When C₂H₆ on fluorinated α-Al₂O₃(0001), bridging F density 15.3 × 10¹⁴ cm⁻² (undissociated, 0.73 molecules/nm²) is calculated with r2SCAN+rVV10, the min. nonbonded d(H···F), H in adsorbate, F in surface is 2.59 Å, the largest change in C-H bond length on adsorption is 0.001 Å and the largest change in d(C–C) from the free to the adsorbed molecule is 0.001 Å.

We ran r2SCAN+rVV10 on the reaction Si-N + HF → Si-F + H-N of one molecule with one Si-N bond in a-SiN:H with 20 at.% H (Si₄₄N₆₂H₂₆ model) (at one 1.86 Å bond picked for a low product, with the attacked Si bonded to 4 N, and the leaving N to 3 Si at angles of 120° and 128° to the bond, at the transition state) (remark: the glass is a bond-switching model) and found that its Bader atomic charge Q of the attacked silicon centre is 3.03 e, its Bader charge q(N) of the leaving atom is -2.15 e, its Bader charge on the F atom of the molecule is -0.80 e and its net Bader charge on the transferring H is 0.58 e.

When amorphous InGaZnO₄ (quenching rate = 3 K/ps) with one O atom replaced by N (per-site values, averaged) is calculated with DD-PBE0 (remark: a learned potential made the glass; not checked against measurements, and a related check on crystals missed; a single hole may be bound too weakly), the effective U of the defect is 0.01 eV.

When gaseous SiCl3(StBu) (name: (tert-butanethiolato)trichlorosilane) is calculated with ωB97X-D3(BJ), the r(Si-Cl) (center to ligand) is 2.035 Å, the distance between Si and S is 2.084 Å, the min ∠Cl-Si-Cl is 106 degrees, the largest ∠Cl–Si–Cl is 109 degrees, the smallest angle between Si–Cl and Si–S bonds at the same Si atom is 105 degrees and the θ_max(Cl–Si–S) is 115 degrees.

When the formation of H₂O and GeF₂(OH)(GeH₃) from H₂O₂ and GeHF₂(GeH₃) in aqueous solution (in pure water, 1 M undissociated molecules, continuum solvation only) is calculated with DLPNO-CCSD(T)/CBS//B3LYP-D4 plus ωB97M-V/SMD solvation (remark: checked against only a few measurements), the ΔG at 25 °C is -397.1 kJ/mol.

We ran RPBE on r2SCAN geometries on Al substituted at the Mo position in non-crystalline MoN (mean across local environments, one per site) (remark: not checked against measurements; a learned potential made the glass; sites were chosen for an easy hop of the host's atom) and found that its E_m into a neighbouring V_Mo is 0.77 eV.

When interstitial H near the interface of SiO2 on Si(110) (1.5 Å into the Si from interface 1, bonded to 2 Si at charge +1, bonded to 1 Si at charge -1, Fermi level at the VBM of Si, against H2 molecules) is calculated with r2SCAN meta-GGA (remark: one site in one model; its depth differs with its charge; not checked against measurements), the formation energy of the -1 charge state is 2.12 eV.

When the aqueous cleavage of the Ti-O bond of Ti(OH)3-OTi(OH)3 (a cluster model of TiO2) by OH⁻ (3 further explicit waters, etchant at 1 mol/L, hydrolysis) is calculated with ωB97M-V/C-PCM//B3LYP-D4 (remark: this method missed its lab check; the change with temperature is unreliable; the metal has fewer neighbors than in many solids, so may react far more easily than its film; the metal may hold too few waters; ωB97M-V's barriers on metals are below measured ones; forms with a further bridge, which can be much lower, were left out), the log10 of the Eyring rate constant per bond (s⁻¹) at 80 °C and 1 M etchant is 7.7.

We ran ωB97M-V//r2SCAN+rVV10 on the reaction O-SiMe2(NMe2)* + OH → O-SiMe2(OH)* + NMe2 (ligand's substitution by a radical; following O-H* + SiMe2(NMe2)2 → O-SiMe2(NMe2)* + HNMe2; the grafted Si is bonded to one O of the surface) on α-cristobalite SiO2(101) with 4.9 single silanols per nm² (1.63 nm² cell) (remark: not checked against measurements) and found that its reaction energy ΔE, separated reactants → separated products is -1.50 eV.

When the aqueous cleavage of the Si-H bond of Si(SiH3)3-H (a cluster model of silicon) by HF with HCl (1 M pre-complexed etchant, +3 explicit H2O, direct reaction, no adduct formed) is calculated with B3LYP-D4/C-PCM (remark: this method missed its lab check), the free energy rise between the two structures that determine the ωB97M-V barrier (25 °C) is 107.6 kJ/mol.

When the product complex of the gas-phase protolysis Ni(CH2CHCH2)Cp + HI → Ni(CH2CHCH2)I + CpH (singlet state) is calculated with ωB97M-V//ωB97X-D3(BJ) (remark: not checked against measurements), the enthalpy minus the summed enthalpies of the isolated reactants, all at 298 K is -61.7 kJ/mol.

When Ti at the coincidence interface of Ru(0001) with Ti-terminated TiN(111) (substituting on the most compressed Ru site, one solute atom per 1.01 nm², matched at 16:13 surface cells, rotated by 13.9°, TiN strained by 0.3% and 0.3%) is calculated with r2SCAN meta-GGA (remark: not checked against measurements; an idealized interface, with no sites tried inside the TiN), the dopant or impurity segregation energy, bulk Ru substitutional site as zero (negative if trapped) is -0.08 eV.